First-principles data

| crystal | case | method | remark | ⁷¹Ga quadrupolar coupling constant C_Q [MHz] |
|---|---|---|---|---|
| amorphous In-Ga oxide (In:Ga = 1:5) | Ga atom (bonded to 4 O; 2.31 Å from the defect) at interstitial H (charge -1; as a hydroxyl; nearest metals Ga at 2.3 Å, Ga at 2.6 Å, In at 2.7 Å, Ga at 2.8 Å and Ga at 3.1 Å) | LAK on r²SCAN geometries | such values missed their lab check; a learned potential made the glass; metals trap two of the electrons, and in HSE06 such forms are almost never as stable as charge +1 | 16.6 |